{"compound": "RuMo2Se4", "space_group": "P-1", "system": "temperature: 780, grain: 50", "method": "Boltzmann equation in r2SCAN+rVV10", "mean lattice thermal conductivity at 780 K by the Boltzmann equation in r2SCAN [W/(m K)]": 3.76, "lattice thermal conductivity in its worst direction at 780 K by the Boltzmann equation in r2SCAN [W/(m K)]": 3.34, "ratio of the best direction's lattice thermal conductivity to the worst's at 780 K by the Boltzmann equation in r2SCAN": 1.24, "mean width of the phonons, as a share of their frequency, at 780 K by the Boltzmann equation in r2SCAN [%]": 1.39, "share of the lattice thermal conductivity that is tunnelling between modes at 780 K by the Boltzmann equation in r2SCAN [%]": 2.99, "mean lattice thermal conductivity in grains of 50 nm at 780 K by the Boltzmann equation in r2SCAN [W/(m K)]": 1.85}